Simulation summary

Q: What does DFT-PBEsol give for VNbO4 in #65 ((010) biaxial strain, ε = +2%)?
A: The lattice constant a is 6.700 Å, the lattice constant b is 6.600 Å, the lattice constant c is 3.013 Å, the density is 5.181 g/cm³, the mean distance to the nearest neighbour is 1.991 Å and the shortest distance from O to its first shell of neighbours is 1.977 Å.

Task: estimate the PBE+U result for MnZnCr3O8 in #186.
Answer: lattice constant a 5.901 Å and lattice constant c 9.620 Å

Task: estimate the DFT-PBE result for ScAl2BSb4 in #156.
Answer: lattice constant a 4.215 Å, lattice constant c 14.79 Å, density 4.354 g/cm³ and mean distance to the nearest neighbour 2.566 Å

Task: estimate the PBE+U result for Cd2CoReO6 in #14.
Answer: lattice constant a 5.466 Å, lattice constant b 5.518 Å, lattice constant c 9.557 Å and β of the conventional cell 124.8 °

Task: estimate the DFT-PBEsol result for a nanosheet of MoTe4Br (+1% in-plane uniaxial strain perpendicular to the shortest lattice vector).
Answer: lattice constant a 6.768 Å, lattice constant b 15.86 Å, mean distance to the nearest neighbour 2.748 Å, height between the outermost atoms 4.496 Å, shortest distance from Te to its first shell of neighbours 2.693 Å and longest distance from Te to its first shell of neighbours 2.933 Å

Q: What does PBE+D3(BJ) give for W3MoTe8 in Pm?
A: The lattice constant a is 6.279 Å, the lattice constant b is 3.487 Å, the lattice constant c is 13.48 Å, the density is 9.385 g/cm³, the mean distance to the nearest neighbour is 2.743 Å and the β of the conventional cell is 90.28 °.

Q: What does DFT-PBEsol give for InGaAsSb in P3m1 (at 1.5 GPa)?
A: The lattice constant a is 4.262 Å, the lattice constant c is 7.031 Å, the density is 5.725 g/cm³, the mean distance to the nearest neighbour is 2.532 Å and the mean distance from the As site to its 4 nearest neighbours is 2.574 Å.

Task: estimate the DFT-PBEsol result for Hf2ZrNbO8 in #38 (ε_[100] = +1.5%, uniaxial).
Answer: lattice constant a 3.613 Å, lattice constant b 7.061 Å, lattice constant c 10.19 Å, density 8.544 g/cm³, mean distance to the nearest neighbour 2.059 Å and shortest distance from Zr to its first shell of neighbours 2.074 Å

Task: estimate the DFT-PBEsol result for Co5Pd2SiGe3 in P-6m2 (at 6 GPa).
Answer: lattice constant a 3.982 Å, lattice constant c 10.02 Å, density 9.088 g/cm³, mean distance to the nearest neighbour 2.325 Å and mean distance from the Pd site to its 11 nearest neighbours 2.537 Å

Q: What does DFT-PBEsol give for Ti3GeO8 in #156 ((11-20) biaxial strain, ε = +2%)?
A: The lattice constant a is 5.897 Å, the lattice constant c is 9.753 Å, the density is 1.994 g/cm³, the mean distance to the nearest neighbour is 1.790 Å, the shortest distance from O to its first shell of neighbours is 1.764 Å and the longest distance from O to its first shell of neighbours is 1.825 Å.

Task: estimate the DFT-PBEsol result for Co in #139.
Answer: lattice constant a 2.847 Å, lattice constant c 2.606 Å, density 9.266 g/cm³, mean distance to the nearest neighbour 2.398 Å and shortest distance from Co to another atom 2.398 Å
When Co (bct (tetragonally distorted bcc), I4/mmm) is measured, a = 2.87, c = 2.792 Å (pseudomorphic strained film on Fe(001), up to 15 A thick, quantitative LEED). When Co (hexagonal, P63/mmc) is measured, the density is 8.89 g/cm³ (293 K).

Task: estimate the DFT-PBEsol result for Cd3STe2 in P-3m1.
Answer: lattice constant a 4.082 Å, lattice constant c 10.20 Å, density 7.044 g/cm³ and mean distance to the nearest neighbour 2.871 Å